ordered Sn0.75Si0.25O2 (C2/m) / PBE / me*: 0.21 m₀
ordered Ba0.5Sr0.5TiO3 (Fm-3m), +3% [111] uniaxial strain, lateral dimensions fixed / PBEsol / me*: 0.57 m₀
Sc2O3 (R-3c), at 4 gigapascals / PBEsol / me*: 1.61 m₀
Na2CuClBr2 (P3m1) / RPBE+D3 / me*: 0.33 m₀
K4HgP2 (R-3m) / LDA / me*: 0.28 m₀
orthorhombic SiSe2, +3% equibiaxial strain in (100) / rev-vdW-DF2 / me*: 0.63 m₀
GeO2 (C2221), +2% biaxial strain in the (001) plane, other dimensions held / PBEsol / me*: 0.49 m₀
GaAl2NP2 (I-4m2) / r2SCAN / me*: 0.16 m₀
beta-ZnP2O6, -1% uniaxial strain parallel to [100] / PBEsol / me*: 0.51 m₀
ScInGaN3 (P3m1) / MS2 / me*: 0.13 m₀
calcite-type NaNO3, at 8 gigapascals / r2SCAN (remark: doubtful) / me*: 2.91 m₀
cubic perovskite CaHfO3 / WC / me*: 0.49 m₀
Sr2CaGa3Sn3H3 (R3) / PBEsol (remark: doubtful) / me*: 0.30 m₀
MgP2SnS6, two-dimensional crystal, in-plane εxx = εyy = -0.8% / GLLB-SC / me*: 0.65 m₀
YGa2AlN4 (Pm) / LAK / me*: 0.22 m₀
InAl2PAs2 (Imm2) / TPSS / me*: 0.11 m₀
normal spinel Zn2SnO4 / PBE / me*: 0.16 m₀ [measured: electron mass = 0.23 m_e]
La2YScO6 (P3m1) / PBEsol (remark: doubtful) / me*: 1.57 m₀
orthorhombic SrSnO3 (Pnma) / PBE+D3 / me*: 0.40 m₀
Na2KInF6 (Fm-3m) / PBEsol / me*: 0.60 m₀
In4Se3S (P3m1) / rev-vdW-DF2 / me*: 0.07 m₀
MgZnBr4 (Cmmm) / PBE / me*: 0.28 m₀
AlGaO3 (R3c), +1.2% equibiaxial strain in (0001) / r2SCAN / me*: 0.34 m₀
BaTiS3 (P3m1) / optB88-vdW / me*: 0.96 m₀
defect chalcopyrite HgGa2Se4 / LDA / me*: 0.09 m₀
HfZrSi2O8 (Amm2) / GLLB-SC / me*: 0.45 m₀
CdSr3F8 (C2/m) / PBEsol / me*: 0.64 m₀
ordered CsSnCl1.5Br1.5 (Pmm2), +1.2% equibiaxial strain in (001) / PBEsol / me*: 0.16 m₀
HgZn7SeTe7 (Pm), +2% uniaxial strain along [001], other dimensions held / PBE / me*: 0.06 m₀
Cs2Al2SO3 (R-3m), -0.75% equibiaxial strain in (0001) / LDA / me*: 0.33 m₀
WS2 (P6_3/mmc), shear strain of +4.5% between the [11-20] and [0001] directions / PBE+D3(BJ) (remark: doubtful) / me*: 0.51 m₀
Pb3HfTi2O9 (Pmm2) / SCAN (remark: doubtful) / me*: 1.24 m₀